Computed values

Formula  Symmetry  Functional  Remark  Magnetic moment per atom [μB per atom]
Ga₄Al₂SbAs₅  P3m1, trigonal  r2SCAN+rVV10  -  0.00
SrNiO3  Pnma  r2SCAN+U  -  0.00
WFe₂Be  Fm-3m, cubic  r²SCAN  the magnetic order is undecided  0.00
Ta₉S  P4/mmm, tetragonal  r2SCAN+rVV10  -  0.00
Sc6Hf2N7  P4332  r²SCAN  -  0.00
NbW₁₀Mo₃As  P4/nmm, tetragonal  r²SCAN  -  0.00
LuScMg₄Rh₄  Amm2, orthorhombic  r²SCAN  -  0.00
Ca2Ir2In  C2/c  r²SCAN  -  0.00
CaNiSi  Pnma  GGA-PBEsol  -  0.00
MnV2Se3  P63/mcm  r²SCAN  -  0.00
Ca₃NiP₂  Pnma, orthorhombic  r2SCAN+rVV10  -  0.00
Ti₃SbN  Pm-3m, cubic  r²SCAN  -  0.59
NaZr2Nb2Ge2O  P4/nmm  r²SCAN  -  0.00
Mn₂Ni₂Sn₃  Pnma, orthorhombic  r²SCAN  -  0.00
Sr2MgOsSi2  P4/nmm  r²SCAN  -  0.00
Fe₂AlN₃  P3m1, trigonal  r2SCAN+rVV10  -  0.00
NaMg7GeV15O32  P1  r2SCAN+U  -  0.04
K2Pd3HfSe6  R-3m  r²SCAN  -  0.00
Bi₂AsS₂  C2/m, monoclinic  rev-vdW-DF2  -  0.00
Sr₃V₂O₇(O₂)  Cm, monoclinic  r²SCAN  -  0.00
La₂₁As₁₆Te₈  P-3m1, trigonal  r2SCAN+rVV10  -  0.00
ilmenite-type CuVO3  R-3  r2SCAN+U  -  0.00
YHfAu₆  P4mm, tetragonal  r²SCAN  -  0.00
LiNiSn  P63/mmc  r2SCAN+rVV10  -  0.00
Ag₂BiF₅  Pnma, orthorhombic  HSE  -  0.00
K₄O(SO₄)  P2₁/m, monoclinic  r2SCAN+rVV10  -  0.00
LiMgGaTe₃  I-42d, tetragonal  r2SCAN+rVV10  -  0.00
BaLa₃W₃ReN₁₂  R3, rhombohedral  r²SCAN  -  0.00
Mg₃Al₂Ge₃As₈  I-43m, cubic  GGA-PBEsol  -  0.00
BaIn₄O₇  Cmcm, orthorhombic  r²SCAN  -  0.00
Ta2CS2  P63mc  r2SCAN+rVV10  -  0.00
GaAl2Ge2As3  R3m  r²SCAN  -  0.00